First-principles data

compound & system & theory & remark & result \\
\hline
gas-phase reaction SiH3Me → SiH3 + Me & - & CCSD(T)//PBE0-D3(BJ) & - & BDE at 298 K 366.8 kJ mol⁻¹ \\
clean Si(001)-2×1 & band of the bend of SiH bonded to three Si (2 modes per cell) at the reacting site after the step PH3(g) → PH2* + H* (at the two atoms of one dimer (bare Si and bare Si)), 2.4 nm² cell & r2SCAN+rVV10 & the product may have lower forms & harmonic vibrational frequency of the band's lowest mode 614 cm-1; highest harmonic normal-mode frequency within the band 623 cm-1 \\